* wurtzite AlN with B on 4.17% of the cation sites and Lu on 4.17% of the cation sites, stress-free, one quasi-random Al44B2Lu2N48 cell: r²SCAN+rVV10 average bond distance of Lu to its bonded neighbors 2.121 Å
* sphalerite (zinc sulfide), O in an interstitial position, using elemental reference phases for the atomic chemical potentials: HSE (remark: a lower state may be missing; not checked against measurements) energy of defect formation with the Fermi level at the gap centre 0.51 eV, thermodynamically stable charge state at E$_{F}$ = E$_{VBM}$ + E$_{g}$/2 0.00 e, defect formation energy at the valence band maximum (q = +1) 0.09 eV, defect formation energy at the valence band maximum (q = 0) 0.51 eV, defect formation energy at the valence band maximum (q = -2) 5.16 eV
* monoclinic HfO2 [P21/c], Nb on Hf's site next to interstitial F, charge -1, spin 1/2, about C1 symmetry, nucleus: Hf with 7 O at 2.05 to 2.26 Å, 3.42 Å from the atom with the most spin: HSE net spin within the atom's Voronoi cell 0.006 electrons, N$_{d}$↑ − N$_{d}$↓ in the atom's PAW sphere 0.006 electrons
* α-cristobalite SiO$_{2}$(101) with a single-silanol density of 4.9 nm⁻², reaction O-Al(acac)2* + H2O + H2O → O-Al(OH)(acac)* + Hacac + H2O (co-reactant's ligand exchange; following O-H* + Al(acac)3 → O-Al(acac)2* + Hacac; the grafted Al is bonded to one O of the surface), lateral cell size 1.63 nm²: rev-vdW-DF2//r²SCAN+rVV10 (remark: r2SCAN+rVV10 missed its lab check on barriers; no saddle was found) E$_{a}$ (from the adsorbed state) 1.80 eV, overall activation energy (maximum energy increase from any state to any later state, including desorption) 1.80 eV
* trinickel silicide (Ni$_{3}$Si) [Pm-3m, no. 221], Cl at a vacancy trap on the Ni sublattice: PBEsol on rescaled r²SCAN geometries (remark: not checked against measurements; the small cell strains the interstitial, raising its energy) log10 of the vacancy concentration per host atom required to trap 50% of the Cl at 100 °C -57.4, log10 of the vacancy concentration per host atom required to trap 50% of the Cl at 400 °C -31.5, log10 of the vacancy concentration per host atom required to trap 50% of the Cl at 800 °C -19.5
* molybdenum (Mo) [Im-3m, no. 229], ordered alloy with Te substituting for 1 of 16 Mo atoms, Mo$_{15}$Te (Pm-3m), neutral cell, [100] uniaxial tension with lateral and shear stresses relaxed: r²SCAN interatomic distance for the most elongated Mo–Mo neighbor pair under 12.5% tensile strain 3.699 Å, interatomic distance for the most elongated Mo–Mo neighbor pair under 13.4% tensile strain 3.739 Å, interatomic distance for the most elongated Mo–Mo neighbor pair under 15% tensile strain 3.808 Å, interatomic distance for the most elongated Mo–Mo neighbor pair under 17.5% tensile strain 3.887 Å
* reactant complex of the gas-phase abstraction Ru(EtCp)(dmpd) + F → Ru(cyclo[C(CHCH3)CHCHCHCH])(dmpd) + HF, doublet; dmpd: 2,4-dimethylpentadienyl: ωB97X-D3(BJ) C-H bond length (bond that breaks during the reaction) 1.10 Å, C–H Mayer BO (bond cleaved in the reaction) 0.93, F–H distance (bond formed in the reaction) 2.82 Å, MBO(F–H) for the bond formed during the reaction 0.00
* Si$_{3}$N$_{4}$ on polar-face Al$_{0.25}$Ga$_{0.75}$N, N atom (bonded to 1 N at 1.52 Å, 2 Si at 1.90 to 1.92 Å and 1 Ga at 2.13 Å; 0.0 Å from the defect's centre; 1.4 Å into the amorphous Si3N4 from the interface at the metal face (0001) of Al0.25Ga0.75N) at an N dangling bond (backed by two Si and one Ga) (charge +1; 1.4 Å into the amorphous Si3N4 from the interface at the metal face (0001) of Al0.25Ga0.75N) in a stack: HSE (remark: one small model of the interface) net charge on N from ground-state IAO population analysis -0.63 e
* gaseous Si(OEt), name: ethoxosilicon: G0W0@ωB97X-D3(BJ)//ωB97X-D3(BJ) (remark: not checked against measurements) negative of the energy of occupied level 1 relative to vacuum, counted from the highest, degenerate levels grouped 6.8 eV, negative of the energy of occupied level 2 relative to vacuum, counted from the highest, degenerate levels grouped 10.7 eV, negative of the energy of occupied level 3 relative to vacuum, counted from the highest, degenerate levels grouped 11.4 eV, negative of the energy of occupied level 4 relative to vacuum, counted from the highest, degenerate levels grouped 11.7 eV, negative of the energy of occupied level 5 relative to vacuum, counted from the highest, degenerate levels grouped 12.4 eV, negative of the energy of occupied level 6 relative to vacuum, counted from the highest, degenerate levels grouped 12.7 eV
* rutile SnO2 [P42/mnm], N on O's site next to Zn on Sn's site, charge +2, spin 1/2, about C1 symmetry, nucleus: Sn with 6 O at 2.03 to 2.21 Å, 3.06 Å from the atom with the most spin: HSE (remark: the isotropic part lacks core polarization) ¹¹⁹Sn isotropic hyperfine parameter -237 MHz, A$_{dip}$(¹¹⁹Sn) (A∥ = A$_{iso}$ + 2A_dip) -12.8 MHz
* Al$_{2}$Ti [Cmmm, no. 65], atomic site-swapping disorder, Bragg–Williams order parameter 0.74, with 1 for perfect order and 0 for complete disorder, initialized ferromagnetically: GGA-PBEsol (remark: relaxed without spin) closest Ti···Ti contact 2.67 Å, smallest separation between any titanium atom and its nearest aluminum neighbour 2.67 Å, closest Al···Al contact 2.67 Å
* Si(100)-(2×1):Cl with one Cl on each dimer atom, etch step Cl(g) → Cl (on its neighbour Si), with none of the surface's bonds parted (the first reaction of Cl• near the Si-Si back bond of (*Si)2(*SiCl)SiCl; doped with As; As in place of a subsurface Si, two bonds from the site), A = 1.18 nm² per surface cell: HSE06-D3(BJ)//r²SCAN+rVV10 (remark: this method missed its lab check on barriers; a lower path may exist; another bond may react more easily; semilocal DFT tends to lower or remove radicals' barriers; the etchant has already bound at the start; the saddle may be that of another motion; without the halogen atom's spin-orbit coupling) saddle-point energy relative to the separated reactants -2.61 eV
* Al$_{2}$O$_{3}$(0001) (α phase, bare surface), ligand transfer O* + COF2 → O-COF* + F*, which hands F to a top Al atom (originally bonded to 3 O), A = 1.37 nm² per surface cell: transition-state theory on ωB97M-V//r²SCAN+rVV10 (remark: not checked against measurements; a barrierless path may exist; a higher saddle may lie on the way; the saddle covers only a later part of the step) log10 of the surface reaction rate constant in s⁻¹ at 150 °C, from the adsorbed state 8.5, log10 of the surface reaction rate constant in s⁻¹ at 250 °C, from the adsorbed state 9.2, log10 of the surface reaction rate constant in s⁻¹ at 350 °C, from the adsorbed state 9.7
* boron nitride (BN) [F-43m, no. 216], B antisite on the N site, charge +1, spin 1/2, about Cs symmetry, nucleus: B with 3 N at 1.52 to 1.58 Å and 1 B at 1.61 Å, 1.61 Å from the atom with the most spin, mean of 2 alike: r²SCAN on HSE06 geometries (remark: the ground state is unsure; in a test radical the isotropic part was over 25% off the all-electron value) ¹¹B Fermi contact term A$_{iso}$ 6.26 MHz, dipolar hyperfine coupling T of ¹¹B (A∥ = a$_{iso}$ + 2T) 6.04 MHz
* polar orthorhombic (Pca21) HfO$_{2}$ with Be on 3.12% of the cation sites and compensating vacancies on 1.56% of the O sites, Hf$_{31}$BeO$_{63}$ SQS (one configuration), (111) film strained biaxially by -2%, collective polarization reversal, anions crossing the cation planes, Pbcm-mediated: DFT-LDA (remark: not checked against measurements) energy barrier for polarization reversal 136.8 meV per formula unit, energy of the polarization-reversed state with respect to the starting state, for a fixed dopant arrangement 8.5 meV per formula unit, c-axis spontaneous polarization, half the polarization change on switching 67.7 μC/cm2
* tungsten carbide (WC) [P-6m2, no. 187], Cl at a vacancy trap on the C sublattice, Cl with 6 W and 8 C neighbors: r²SCAN (remark: not checked against measurements; the small cell strains the interstitial, raising its energy) binding energy of interstitial chlorine to the vacancy excluding ZPE (positive for attraction) 7.85 eV, vacancy trapping energy of interstitial chlorine with zero-point correction (positive when trapping is favorable) 7.84 eV
* non-crystalline In$_{2}$O$_{3}$, In atom (neighbours O at 2.04, 2.10, 2.10 and 2.32 Å; nearest metal In at 3.16 Å; 1.62 Å from the defect) at an O vacancy with one H 3.3 Å away (charge 0; as H on metal; the missing O was bonded to 3 In; the metals nearest to the vacant site are In at 1.6 Å, In at 2.1 Å, In at 2.4 Å, In at 3.1 Å and In at 3.8 Å): r²SCAN (remark: a learned potential made the glass; this form is never the stable one in HSE06) s-orbital spin population in the atom's PAW sphere 0.042 electrons, α minus β p-electron population in the atom's PAW sphere 0.040 electrons, atomic d spin population ρ$_{d}$ within the PAW radius 0.011 electrons
* Ni/Si-terminated NiSi(010) surface covered by a layer of F atoms, b<a<c, F areal density 10.4 nm⁻²: rev-vdW-DF2 (remark: this method missed its lab check on pure metals; metastable, as a structure with a displaced host atom lies lower) E$_{ads}$ per F atom vs. gas-phase HF − ½ H$_{2}$, negative when exothermic -1.21 eV
* MgZnO$_{2}$ (Pmc21) with 12.5% of the Mg sites occupied by Sb (2.6×10²¹ cm⁻³), ordered alloy host, neutral dopants in a periodic supercell, lattice fixed at undoped r2SCAN values, C$_{s}$ site, without spin-orbit coupling: LAK on r²SCAN geometries (remark: not checked against measurements; the host is distorted throughout the cell; another form is close in energy, and other methods may prefer it) mean energy of the majority-spin Sb p level in the conduction band (above the valence band edge) 4.85 eV, bottom of the majority-spin Sb p level in the conduction band (above the valence band edge) 3.74 eV, top of the majority-spin Sb p level in the conduction band (above the valence band edge) 6.24 eV, filling of the majority-spin Sb p level in the conduction band 0.0 %, share on Sb of the majority-spin Sb p level in the conduction band 37 %
* zinc-blende GaAs [F-43m], As on Ga's site next to B on Ga's site, charge +1, spin 1/2, about Cs symmetry, nucleus: As with 4 As at 2.49 to 2.65 Å, part of the defect, 2.65 Å from the atom with the most spin: DD-PBE0 on HSE06 geometries (remark: the isotropic part lacks core polarization) ⁷⁵As isotropic hyperfine coupling constant a$_{iso}$ 2258 MHz, ⁷⁵As dipolar hyperfine coupling A$_{dip}$ (A∥ = A$_{iso}$ + 2A_dip) -12.8 MHz
* Ru$_{2}$Al$_{3}$ [I4/mmm, no. 139], Rh diffusion via vacancies, Rh substituting for Al together with an Al vacancy as the initial state, whose lowest-energy solute-vacancy complex places Rh on an Ru site: optB86b-vdW on r²SCAN geometries (remark: not checked against measurements; an upper bound; activation energies built on it missed their lab check) in-plane migration barrier, (001) plane 1.34 eV, E$_{m}$ (3D), upper bound 3.38 eV, highest saddle-point energy for solute jumps, relative to the most stable solute–vacancy pair 1.28 eV
* low-density a-InGaZnO$_{4}$ (ρ = 5.24 g/cm³), O atom (bonded to 1 Ga and 2 Zn; 2.70 Å from the defect) at an O vacancy (charge +2; the missing O was bonded to 1 In and 2 Ga; nearest metals Ga at 2.0 Å, In at 2.6 Å, Zn at 2.8 Å, Ga at 2.8 Å and Ga at 3.2 Å): LAK on r²SCAN geometries (remark: such values missed their lab check; a learned potential made the glass; includes a lasting rearrangement of the glass) nuclear quadrupole coupling constant C_Q of ¹⁷O 4.75 MHz
* monoclinic zirconia [P2$_{1}$/c, no. 14], defect pair of Ga incorporated on the Zr sublattice and F in an interstitial position, O site (3 × Zr, 2.05–2.16 Å), q = -2: r²SCAN average net Bader charge of 2 oxygen atoms at a distance of 3.8 Å from the defect centre -1.34 e, Bader charge of one Zr atom 3.9 Å from the defect center 2.66 e, Bader charge of one O atom 4.0 Å from the defect center -1.37 e, Bader charge of one Zr atom 4.5 Å from the defect center 2.65 e
* ScAl [Pm-3m], Cd on Al's site: r²SCAN Cd Bader charge -1.17 e, local magnetic moment on Cd 0 μ_B, V$_{rel}$ 6.2 Å³, shortest Cd-Sc interatomic distance 2.95 Å, shortest Cd-Al interatomic distance 3.36 Å